Calculated properties

MoOCl₄* + Zn* → MoOCl₃* + ZnCl* over Mo(110) at an Zn precoverage of 14.3 per nm² (surface cell area 1.12 nm²) was studied in harmonic transition-state theory on RPBE//rev-vdW-DF2 (remark: the barrier may be too low, as DFT didn't follow the whole path; DFT didn't follow the whole path; may be too fast, as any rise to the separated fragments isn't counted), where its log10 of the forward rate constant in s⁻¹ (200 °C, per site at unit coverages) equals 10.9, its log10 of the forward rate constant in s⁻¹ (300 °C, per site at unit coverages) equals 11.2 and its log10 of the forward rate constant in s⁻¹ (400 °C, per site at unit coverages) equals 11.5. the reaction Ru(hfac)2* + O* → Ru(CF3C(O)CC(CF3)O)(hfac)* + OH* on Ru(0001) (hfac: hexafluoroacetylacetonate) was studied in harmonic transition-state theory on optB88-vdW//rev-vdW-DF2 (remark: the same calculation in rev-vdW-DF2 missed its lab check on barriers), where its log10 of the forward rate constant in s⁻¹ (200 °C, per site at unit coverages) equals -7.4, its log10 of the forward rate constant in s⁻¹ (300 °C, per site at unit coverages) equals -3.8, its log10 of the forward rate constant in s⁻¹ (400 °C, per site at unit coverages) equals -1.2 and its log10 of the backward rate constant in s⁻¹ (300 °C, per site at unit coverages) equals 2.7. Within harmonic transition-state theory on optB88-vdW//rev-vdW-DF2, the reaction RhO(Cp)* → Rh(Cp)* + O* on Rh(211) (remark: the same calculation in rev-vdW-DF2 missed its lab check on barriers; a bond is so stretched that an adsorbate may be little more than its pieces; the barrier may be far too high, as the path may not begin at the reactant's lowest pose) is found to have a log10 of the forward rate constant in s⁻¹ (200 °C) of 7.7, a log10 of the forward rate constant in s⁻¹ (300 °C) of 8.7 and a log10 of the forward rate constant in s⁻¹ (400 °C) of 9.4. CH₂CHCHC* → CHCHCHC* + H* on Al/Ni-terminated NiAl(110) was studied in harmonic transition-state theory on RPBE//rev-vdW-DF2, where its log10 of the forward rate constant in s⁻¹ (200 °C) equals 4.1, its log10 of the forward rate constant in s⁻¹ (300 °C) equals 5.5, its log10 of the forward rate constant in s⁻¹ (400 °C) equals 6.4 and its log10 of the backward rate constant in s⁻¹ (300 °C, per site at unit coverages) equals 8.5. the elementary step Ti(NH₃)Br₂* → TiBr₂* + NH₃* on TiN(100) with mixed N/Ti termination was studied in harmonic transition-state theory on rev-vdW-DF2 (remark: this method missed its lab check on barriers), where its log10 of the forward rate constant in s⁻¹ (200 °C) equals 10.3, its log10 of the forward rate constant in s⁻¹ (300 °C) equals 10.7, its log10 of the forward rate constant in s⁻¹ (400 °C) equals 10.9 and its log10 of the backward rate constant in s⁻¹ (300 °C, per site at unit coverages) equals 10.7. Within harmonic transition-state theory on RPBE//rev-vdW-DF2, the reaction NH* + O* → OH* + N* on Al/Ir-terminated IrAl(110) is found to have a log10 of the forward rate constant in s⁻¹ (200 °C, per site at unit coverages) of -2.6, a log10 of the forward rate constant in s⁻¹ (300 °C, per site at unit coverages) of 0.1, a log10 of the forward rate constant in s⁻¹ (400 °C, per site at unit coverages) of 2.1 and a log10 of the backward rate constant in s⁻¹ (300 °C, per site at unit coverages) of 6.9. Within harmonic transition-state theory on rev-vdW-DF2, the reaction NH3* + Cl* → NH2* + HCl* on Mo/N-terminated β-Mo2N(001) (remark: this method missed its lab check on barriers; the program warned about an electronic state) is found to have a log10 of the forward rate constant in s⁻¹ (200 °C, per site at unit coverages) of -5.1, a log10 of the forward rate constant in s⁻¹ (300 °C, per site at unit coverages) of -2.1 and a log10 of the forward rate constant in s⁻¹ (400 °C, per site at unit coverages) of -0.1. the elementary step Ir(CH₂CHCH₂)₂* + * → Ir(CH₂CHCH₂)(CH₂CHCH)* + H* on Ir(211) was studied in harmonic transition-state theory on rev-vdW-DF2 (remark: this method missed its lab check on barriers), where its log10 of the forward rate constant in s⁻¹ (200 °C) equals 9.6, its log10 of the forward rate constant in s⁻¹ (300 °C) equals 10.2, its log10 of the forward rate constant in s⁻¹ (400 °C) equals 10.6 and its log10 of the backward rate constant in s⁻¹ (300 °C, per site at unit coverages) equals 6.1. the reaction CH2N* → HCN* + H* on Ni-terminated δ-Ni2Si(100) (axes b < a < c) was studied in harmonic transition-state theory on optB88-vdW//rev-vdW-DF2 (remark: the same calculation in rev-vdW-DF2 missed its lab check on barriers), where its log10 of the forward rate constant in s⁻¹ (200 °C) equals 5.6, its log10 of the forward rate constant in s⁻¹ (300 °C) equals 6.9, its log10 of the forward rate constant in s⁻¹ (400 °C) equals 7.8 and its log10 of the backward rate constant in s⁻¹ (300 °C, per site at unit coverages) equals 8.3. SiFI₂(a) → SiI₂(a) + F(a) on the Si-terminated (110) face of Mo₃Si was studied in harmonic transition-state theory on rev-vdW-DF2 (remark: this method missed its lab check on barriers), where its log10 of the forward rate constant in s⁻¹ (200 °C) equals 1.0, its log10 of the forward rate constant in s⁻¹ (300 °C) equals 3.1, its log10 of the forward rate constant in s⁻¹ (400 °C) equals 4.5 and its log10 of the backward rate constant in s⁻¹ (300 °C, per site at unit coverages) equals 5.8. the breakup of surface-bound SiH₂F₂ into surface-bound SiHF₂ and H fragments on (021)-oriented, Si-terminated C49 TiSi₂ (crystal axes chosen so that a < c < b) was studied in harmonic transition-state theory on r²SCAN+rVV10//rev-vdW-DF2 (remark: the same calculation in rev-vdW-DF2 missed its lab check on barriers), where its log10 of the forward rate constant in s⁻¹ (200 °C) equals 12.2, its log10 of the forward rate constant in s⁻¹ (300 °C) equals 12.2, its log10 of the forward rate constant in s⁻¹ (400 °C) equals 12.2, its log10 of the backward rate constant in s⁻¹ (300 °C, per site at unit coverages) equals 3.4 and its log10 of the reaction probability per collision from the gas (300 °C) equals -1.8. Within harmonic transition-state theory on r²SCAN+rVV10//rev-vdW-DF2, the elementary step CH₃O* + * → HCHO* + H* on Pt(111) (remark: the same calculation in rev-vdW-DF2 missed its lab check on barriers) is found to have a log10 of the forward rate constant in s⁻¹ (200 °C) of 10.7, a log10 of the forward rate constant in s⁻¹ (300 °C) of 11.0, a log10 of the forward rate constant in s⁻¹ (400 °C) of 11.3 and a log10 of the backward rate constant in s⁻¹ (300 °C, per site at unit coverages) of 6.4. Within harmonic transition-state theory on r²SCAN+rVV10//rev-vdW-DF2, the reaction CH2CCH* → CH2* + CHC* on Si-terminated MnP-type RhSi(011) (axes b < a < c) (remark: the same calculation in rev-vdW-DF2 missed its lab check on barriers) is found to have a log10 of the forward rate constant in s⁻¹ (200 °C) of -4.9, a log10 of the forward rate constant in s⁻¹ (300 °C) of -1.7, a log10 of the forward rate constant in s⁻¹ (400 °C) of 0.6 and a log10 of the backward rate constant in s⁻¹ (300 °C, per site at unit coverages) of 3.5.